Computed values

methylated a-SiO2 representing SiOCH, with surface densities of 2.8 nm⁻² for Si-CH3 and 1.4 nm⁻² for OH, tricarbonyl(trimethylenemethane)ruthenium adsorbed on a full inhibitor layer of octylphosphonic acid (bound by OctPO3H2 + OH* → PC8H18O3* + H2O; 0.7 per nm²), 1.45 nm² supercell / r2SCAN+rVV10 (remark: one patch of a glass that a learned potential made; the slab may have a lower form) / shortest distance from the molecule's H to the surface's Si 2.95 Å / height of the precursor's Ru above the undisturbed layer's top heavy atom -0.5 Å / net Bader charge of the adsorbed molecule -0.01 e